DFT results

Crystal; System; Functional; Remark; Result
gas-phase reaction Hf(CH3)2Cp2 + cyclo[NHSiH2NHSiH2] → Hf(cyclo[NSiH2NHSiH2])(CH3)2Cp + CpH; "second reactant: a molecular model of a silazane ring of two Si; surface modeled: silicon nitride"; ωB97X-D3(BJ); -; "r(Hf–C) of the reacting bond in the first reactant 2.50 Å; Mayer bond order of the first reactant's reacting hafnium–carbon bond 1.67; Hirshfeld charge of Hf in the first reactant 0.53 e"
gas-phase reaction Hf(CH3)2Cp2 + Si(O)(OSiH3)2 → Hf(OSi(CH3)(OSiH3)2)(CH3)Cp2; "second reactant: a molecular model of a silanone, which is an Si=O; surface modeled: silica"; ωB97X-D3(BJ); -; "r(Hf–C) of the reacting bond in the first reactant 2.25 Å; Mayer bond order of the first reactant's reacting hafnium–carbon bond 1.07; Hirshfeld charge of Hf in the first reactant 0.53 e"
product complex of the gas-phase reaction Hf(CH3)2Cp2 + SiH(NH2)3 → HfH(CH3)Cp2 + Si(CH3)(NH2)3; "singlet; second reactant: a molecular model of a hydride on nitride; surface modeled: silicon nitride"; ωB97X-D3(BJ); -; "Hf-C internuclear distance for the bond broken in going from reactants to products 4.28 Å; Hf–C Mayer BO (bond cleaved in the reaction) 0.00; Si-H internuclear distance for the bond broken in going from reactants to products 3.28 Å; Si–H Mayer BO (bond cleaved in the reaction) 0.00; Hf-H internuclear distance for the bond formed in going from reactants to products 1.88 Å; MBO(Hf–H) for the bond formed during the reaction 0.92"
gas-phase reaction Hf(CH3)2Cp2 + cyclo[CH2SiH2CH2SiH2] → Hf(CH2SiH2CH2SiH2(cyclo[CHCHCHCHCH]))(CH3)2Cp; "second reactant: a molecular model of a carbosilane ring of two Si; surface modeled: a low-k organosilicate"; ωB97X-D3(BJ); -; "r_Hf–C (broken bond, product geometry) 5.06 Å; Mayer bond order between the formerly bonded Hf and C atoms in the product 0.00; interatomic distance R(Hf-C) of the newly created bond in the product 2.24 Å; Mayer bond order between the newly bonded Hf and C atoms in the product 0.89; interatomic distance R(Si-C) of the newly created bond in the product 1.90 Å; Mayer bond order between the newly bonded Si and C atoms in the product 0.91"
gas-phase reaction HfCp2Cl2 + B(OH)(OSiH3)2 → Hf(OB(OSiH3)2)CpCl2 + CpH; "second reactant: a molecular model of boron's hydroxyl; surface modeled: silica"; ωB97X-D3(BJ); -; "r(Hf–C) of the reacting bond in the first reactant 2.48 Å; Mayer bond order of the first reactant's reacting hafnium–carbon bond 1.80; Hirshfeld charge of Hf in the first reactant 0.51 e; length of the reacting H–O bond in the second reactant 0.96 Å; Mayer bond order (MBO) of the reactive H–O bond in the second reactant 0.91"
gas-phase reaction Hf(CH3)2Cp2 + B(OH)(OSiH3)2 → Hf(OB(OSiH3)2)(CH3)2Cp + CpH; "second reactant: a molecular model of boron's hydroxyl; surface modeled: silica"; ωB97X-D3(BJ); -; "r(Hf–C) of the reacting bond in the first reactant 2.50 Å; Mayer bond order of the first reactant's reacting hafnium–carbon bond 1.67; Hirshfeld charge of Hf in the first reactant 0.53 e; length of the reacting H–O bond in the second reactant 0.96 Å; Mayer bond order (MBO) of the reactive H–O bond in the second reactant 0.91"
transition state of the gas-phase reaction Hf(CH3)2Cp2 + cyclo[CH2SiH2CH2SiH2] → Hf(CH2SiH2CH2SiH2(cyclo[CHCHCHCHCH]))(CH3)2Cp; "singlet path; second reactant: a molecular model of a carbosilane ring of two Si; surface modeled: a low-k organosilicate"; ωB97X-D3(BJ); another of the model's groups binds in the highest saddle, which may lie too low; "d(Hf–C) of the breaking bond 2.60 Å; Mayer bond index of the breaking Hf···C bond 0.66; d(Si–C) of the breaking bond 2.02 Å; Mayer bond index of the breaking Si···C bond 0.74; forming Hf–C bond length 2.48 Å; Mayer bond order of the forming Hf-C bond 0.48"
gaseous Hf(iPr)Cl3; -; PBE0-D3(BJ); -; "interatomic distance between the central hafnium atom and the carbon atom of the ligand 2.167 Å; interatomic distance between the central hafnium atom and the chlorine atom of the ligand 2.318 Å; IAO atomic charge at the Hf centre 1.28 e; net atomic charge of the central hafnium atom by Bader partitioning 2.35 e"
gas-phase reaction HfCpCl3 + Si(OCH3)(OSiH3)3 → Hf(CH3O)Cl3 + Si(OSiH3)3(cyclo[CHCHCHCHCH]); "second reactant: a molecular model of a methoxy group; surface modeled: silica"; ωB97X-D3(BJ); -; "r(Hf–C) of the reacting bond in the first reactant 2.47 Å; Mayer bond order of the first reactant's reacting hafnium–carbon bond 1.82; Hirshfeld charge of Hf in the first reactant 0.56 e; length of the reacting Si–O bond in the second reactant 1.62 Å; Mayer bond order (MBO) of the reactive Si–O bond in the second reactant 1.24; Si Hirshfeld charge (reaction site, second reactant) 0.6 e"
gaseous HfMeCl3; -; PBE0-D3(BJ); -; "interatomic distance between the central hafnium atom and the carbon atom of the ligand 2.162 Å; interatomic distance between the central hafnium atom and the chlorine atom of the ligand 2.313 Å; IAO atomic charge at the Hf centre 1.31 e; net atomic charge of the central hafnium atom by Bader partitioning 2.38 e"
gaseous Hf(vinyl)(OMe)3⁺; doublet, cation of: trimethoxo(vinyl)hafnium; ωB97X-D3(BJ); -; "Hf–C distance (center to ligand) 2.444 Å; Hf–O distance (center to ligand) 1.898 Å; θ_min(C–Hf–O) 103 °; maximum C-Hf-O angle 106 °; oxygen–hafnium–oxygen angle 114 °"
transition state of the gas-phase reaction HfCpCl3 + Si(NH2)(OSiH3)3 → Hf(NHSi(OSiH3)3)Cl3 + CpH; "singlet path; second reactant: a molecular model of an amino group on oxide; surface modeled: silicon oxynitride"; ωB97X-D3(BJ); another of the model's groups binds in the highest saddle, which may lie too low; "d(Hf–C) of the breaking bond 2.57 Å; Mayer bond index of the breaking Hf···C bond 0.70; d(H–N) of the breaking bond 1.42 Å; Mayer bond index of the breaking H···N bond 0.30; forming Hf–N bond length 2.19 Å; Mayer bond order of the forming Hf-N bond 0.72"
transition state of the gas-phase reaction Hf(CH3)2Cp2 + cyclo[NHSiH2NHSiH2] → Hf(cyclo[NSiH2NHSiH2])(CH3)2Cp + CpH; "singlet path; second reactant: a molecular model of a silazane ring of two Si; surface modeled: silicon nitride"; ωB97X-D3(BJ); -; "d(Hf–C) of the breaking bond 2.74 Å; Mayer bond index of the breaking Hf···C bond 0.59; d(H–N) of the breaking bond 1.42 Å; Mayer bond index of the breaking H···N bond 0.27; forming Hf–N bond length 2.17 Å; Mayer bond order of the forming Hf-N bond 0.65"
the transition state of the gas-phase reaction Hf(CH3O)3Cp + B(OH)(OSiH3)2 → Hf(OB(OSiH3)2)(CH3O)3 + CpH; "singlet path; second reactant: a molecular model of boron's hydroxyl; surface modeled: silica"; ωB97X-D3(BJ); another of the model's groups binds in the highest saddle, which may lie too low; "d(Hf–C) of the breaking bond 2.69 Å; Mayer bond index of the breaking Hf···C bond 0.43; d(H–O) of the breaking bond 1.24 Å; Mayer bond index of the breaking H···O bond 0.39; forming Hf–O bond length 2.21 Å; Mayer bond order of the forming Hf-O bond 0.50"
gaseous HfMe(NMe2)2⁻; singlet, anion of: bis(dimethylamido)(methyl)hafnium; ωB97X-D3(BJ); -; "Hf–C distance (center to ligand) 2.256 Å; Hf–N distance (center to ligand) 2.068 Å; θ_min(C–Hf–N) 113 °; maximum C-Hf-N angle 130 °; nitrogen–hafnium–nitrogen angle 112 °"
the reactant complex of the gas-phase reaction HfCp2Cl2 + C6H5OH → Hf(OC6H5)CpCl2 + CpH; "singlet; second reactant: a molecular model of a phenolic hydroxyl; surface modeled: an oxidised carbon mask, or a resist"; ωB97X-D3(BJ); -; "Hf-C internuclear distance for the bond broken in going from reactants to products 2.47 Å; Hf–C Mayer BO (bond cleaved in the reaction) 1.88; H-O internuclear distance for the bond broken in going from reactants to products 0.97 Å; H–O Mayer BO (bond cleaved in the reaction) 0.94; Hf-O internuclear distance for the bond formed in going from reactants to products 4.68 Å; MBO(Hf–O) for the bond formed during the reaction 0.00"
gas-phase reaction HfCpCl3 + Si(OOH)(OSiH3)3 → Hf(OOSi(OSiH3)3)Cl3 + CpH; "second reactant: a molecular model of a hydroperoxide; surface modeled: silica"; ωB97X-D3(BJ); -; "r(Hf–C) of the reacting bond in the first reactant 2.47 Å; Mayer bond order of the first reactant's reacting hafnium–carbon bond 1.82; Hirshfeld charge of Hf in the first reactant 0.56 e; length of the reacting H–O bond in the second reactant 0.97 Å; Mayer bond order (MBO) of the reactive H–O bond in the second reactant 0.96"
transition state of the gas-phase reaction Hf(CH3)2Cp2 + cyclo[OSiH2OSiH2OSiH2OSiH2] → Hf(OSiH2OSiH2OSiH2OSiH2CH3)(CH3)Cp2; "singlet path; second reactant: a molecular model of a siloxane ring of four Si; surface modeled: silica"; ωB97X-D3(BJ); -; "d(Hf–C) of the breaking bond 2.53 Å; Mayer bond index of the breaking Hf···C bond 0.57; d(Si–O) of the breaking bond 1.71 Å; Mayer bond index of the breaking Si···O bond 0.82; forming Hf–O bond length 2.30 Å; Mayer bond order of the forming Hf-O bond 0.26"
the gas-phase reaction Hf(CH3)2Cp2 + HOSiH2OSiH2OH → Hf(OSiH2OSiH2OH)(CH3)Cp2 + CH4; "second reactant: a molecular model of a pair of neighbouring silanols; surface modeled: silica"; ωB97X-D3(BJ); -; "r(Hf–C) of the reacting bond in the first reactant 2.25 Å; Mayer bond order of the first reactant's reacting hafnium–carbon bond 1.07; Hirshfeld charge of Hf in the first reactant 0.53 e; length of the reacting H–O bond in the second reactant 0.97 Å; Mayer bond order (MBO) of the reactive H–O bond in the second reactant 0.93"
gas-phase reaction Hf(N(CH3)2)3Cp + HOSiH2OSiH2OH → Hf(OSiH2OSiH2OH)(N(CH3)2)3 + CpH; "second reactant: a molecular model of a pair of neighbouring silanols; surface modeled: silica"; ωB97X-D3(BJ); -; "r(Hf–C) of the reacting bond in the first reactant 2.51 Å; Mayer bond order of the first reactant's reacting hafnium–carbon bond 1.60; Hirshfeld charge of Hf in the first reactant 0.63 e; length of the reacting H–O bond in the second reactant 0.97 Å; Mayer bond order (MBO) of the reactive H–O bond in the second reactant 0.93"
the gas-phase reaction Hf(CH3)2Cp2 + SiF(OSiH3)3 → Hf(CH3)Cp2F + Si(CH3)(OSiH3)3; "second reactant: a molecular model of a fluoride; surface modeled: silica"; ωB97X-D3(BJ); -; "r(Hf–C) of the reacting bond in the first reactant 2.25 Å; Mayer bond order of the first reactant's reacting hafnium–carbon bond 1.07; Hirshfeld charge of Hf in the first reactant 0.53 e; length of the reacting Si–F bond in the second reactant 1.58 Å; Mayer bond order (MBO) of the reactive Si–F bond in the second reactant 1.22; Si Hirshfeld charge (reaction site, second reactant) 0.63 e"
transition state of the gas-phase reaction Hf(CH3O)(MeCp)2(CH3) + Si(OH)(NH2)3 → Hf(OSi(NH2)3)(CH3O)(MeCp)(CH3) + MeCpH; "singlet path; second reactant: a molecular model of a silanol on nitride; surface modeled: silicon nitride; MeCpH: 1-methylcyclopentadiene"; ωB97X-D3(BJ); -; "d(Hf–C) of the breaking bond 2.64 Å; Mayer bond index of the breaking Hf···C bond 0.69; d(H–O) of the breaking bond 1.27 Å; Mayer bond index of the breaking H···O bond 0.33; forming Hf–O bond length 2.11 Å; Mayer bond order of the forming Hf-O bond 0.57"
reactant complex of the gas-phase reaction Hf(CH3O)3Cp + B(OH)(OSiH3)2 → Hf(OB(OSiH3)2)(CH3O)3 + CpH; "singlet; second reactant: a molecular model of boron's hydroxyl; surface modeled: silica"; ωB97X-D3(BJ); -; "Hf-C internuclear distance for the bond broken in going from reactants to products 2.49 Å; Hf–C Mayer BO (bond cleaved in the reaction) 1.71; H-O internuclear distance for the bond broken in going from reactants to products 0.96 Å; H–O Mayer BO (bond cleaved in the reaction) 0.89; Hf-O internuclear distance for the bond formed in going from reactants to products 2.28 Å; MBO(Hf–O) for the bond formed during the reaction 0.35"
gaseous HfMe(NMe2); name: (dimethylamido)(methyl)hafnium; ωB97X-D3(BJ); -; "Hf–C distance (center to ligand) 2.183 Å; d(Hf–N) 2.000 Å; ∠C–Hf–N 128 °"